According to r2SCAN+rVV10, aluminum(100) grown on ZrPtGe(001) has a work of separation of 3.71 J/m², a shortest distance across of 2.36 Å and a contact potential of -0.460 eV.
At the r2SCAN+rVV10 level, lithium fluoride (100) grown on magnesium cyanamide (11-20) shows a work of separation of 0.547 J/m², a shortest distance across of 2.04 Å and an interface dipole of -0.841 eV.
At the r2SCAN+rVV10 with HSE06 band edges level, calcium hydride bromide (001) grown on CaMg₂Sb₂(0001) shows a valence offset (film less substrate) of -4.08 eV and a conduction offset (film less substrate) of -0.105 eV.
According to r2SCAN with HSE06 band edges, PtSi on CdSe(000-1) (remark: this method failed a lab check: a barrier's change between two contacts on one III–V crystal; this method failed a lab check: a barrier's change between two nitrides or other such compounds on Si or Ge) has an electron barrier of -0.225 eV and a hole barrier of 1.64 eV.
According to r2SCAN+rVV10, P63mc PbI2(0001) [4H polytype] on Pmn21 Ag3PSe4(010) has a work of separation of 0.208 J/m², a shortest distance across of 3.72 Å and an interface dipole of -0.125 eV.
At the r2SCAN+rVV10 level, Pbcn FeAl3Si2(001) on I4/mcm TlInSe2(211) (remark: this method failed a lab check: work of separation) shows a work of separation of 1.20 J/m².
According to r2SCAN+rVV10 with HSE06 band edges, Pnma ZrPtGe(001) on Cmc21 Cs2Se3(110) (remark: this method failed a lab check: a barrier's change between two metals on one substrate) has an electron barrier of 0.144 eV and a hole barrier of 1.49 eV.
At the r2SCAN+rVV10 with HSE06 band edges level, P4/nmm PbClF(001) on F-43m GaAs(110), fit 2 shows a valence offset (film less substrate) of -2.95 eV and a conduction offset (film less substrate) of 0.0303 eV.